First-principles data

Compound, Space group, Case, Method, Result
La3Ta0.2Sb0.8O7, Cmcm, random alloy, HSE06 hybrid DFT, "gaps to the conduction edge at other points (near k = (0, 0.31, 0)) 5.10 eV"
CuAl0.25Ga0.75Te2, I-42d, randomly mixed alloy, HSE06 hybrid DFT, "gaps to the conduction edge at other points (zone-boundary point k = (0.5, 0.5, 0)) 1.67 eV; gaps to the conduction edge at other points (near k = (0.06, 0, 1)) 1.83 eV"
Ba0.095Pb0.905TiO3, P4mm, randomly mixed alloy, HSE06 hybrid DFT, gaps to the conduction edge at other points (Z) 3.13 eV
ScNb0.9Ta0.1O4, P2/c, random alloy, HSE06 hybrid DFT, "gaps to the conduction edge at other points (near k = (0.44, 0, 0.47)) 5.25 eV; gaps to the conduction edge at other points (near k = (0.33, 0, 0.37)) 5.28 eV; gaps to the conduction edge at other points (near k = (0, 0.5, 0.33)) 5.33 eV; gaps to the conduction edge at other points (near k = (0.49, 0.5, 0.25)) 5.34 eV; gaps to the conduction edge at other points (near k = (0.37, 0, 0.05)) 5.49 eV; gaps to the conduction edge at other points (near k = (0.49, 0.31, 0.03)) 5.51 eV"
Sb1.75Bi0.25Se3, Pnma, random alloy, HSE06 hybrid DFT, "gaps to the conduction edge at other points (near k = (0.27, 0.29, 0)) 1.60 eV; gaps to the conduction edge at other points (near k = (0, 0.14, 0)) 1.63 eV; gaps to the conduction edge at other points (zone-boundary point k = (0.5, 0, 0)) 1.65 eV"
Cu2Cd0.667Zn0.333GeSe4, I-42m, randomly mixed alloy, HSE06 hybrid DFT, "gaps to the conduction edge at other points (zone-boundary point k = (0.5, 0.5, 0)) 1.22 eV"
GaAlSb (Ga content 11.1%), F-43m, randomly mixed alloy, HSE06 hybrid DFT, "gaps to the conduction edge at other points (L) 1.80 eV; gaps to the conduction edge at other points (near k = (0.39, 0.39, 0.39)) 1.90 eV"
Hf0.633Ti0.367S3, P21/m, randomly mixed alloy, HSE06 hybrid DFT, "gaps to the conduction edge at other points (near k = (0.2, 0, −0.05)) 1.81 eV; gaps to the conduction edge at other points (zone-boundary point k = (0.5, 0, −0.5)) 2.01 eV; gaps to the conduction edge at other points (zone-boundary point k = (0.5, 0, 0)) 2.04 eV"
ZnSiAs0.75P1.25, I-42d, random alloy, HSE06 hybrid DFT, "gaps to the conduction edge at other points (near k = (0.07, 0, 1)) 2.02 eV"
CuB(S0.375Se0.625)2, I-42d, randomly mixed alloy, HSE06 hybrid DFT, "gaps to the conduction edge at other points (near k = (0.23, 0, 1)) 2.69 eV; gaps to the conduction edge at other points (near k = (0.63, 0, 0)) 2.82 eV"
YV0.5P0.5O4, I41/amd, random alloy, HSE06 hybrid DFT, "gaps to the conduction edge at other points (near k = (0, 0, 0.19)) 4.82 eV; gaps to the conduction edge at other points (near k = (0.36, 0.36, 0)) 5.18 eV"
Zn0.5Mg0.5GeP2, I-42d, random alloy, HSE06 hybrid DFT, "gaps to the conduction edge at other points (zone-boundary point k = (0.5, 0.5, 0)) 2.20 eV"
Mo(Se0.1165Te0.8835)2, P63/mmc, randomly mixed alloy, HSE06 hybrid DFT, gaps to the conduction edge at other points (K) 1.38 eV
Hf0.371Zr0.629S2, P-3m1, random alloy, HSE06 hybrid DFT, "gaps to the conduction edge at other points (M) 1.87 eV; gaps to the conduction edge at other points (near k = (0, 0.29, 0.26)) 2.06 eV"
IrSbSTe (Te content 25%), P213, randomly mixed alloy, HSE06 hybrid DFT, "gaps to the conduction edge at other points (near k = (0.2, 0.2, 0)) 1.92 eV; gaps to the conduction edge at other points (near k = (0.48, 0.48, 0.48)) 1.99 eV; gaps to the conduction edge at other points (near k = (0.2, 0, 0)) 2.00 eV"
CuAl0.9Sc0.1O2, P63/mmc, randomly mixed alloy, HSE06 hybrid DFT, "gaps to the conduction edge at other points (near k = (0.47, 0, 0)) 3.70 eV"